First-principles data

Formula	Symmetry	System	Theory	Average DOS within approximately ±0.2 eV of the Fermi level [states/eV per atom]
Cr₂Mn₃Al	#123	at 5 GPa	DFT (r2SCAN)	0.491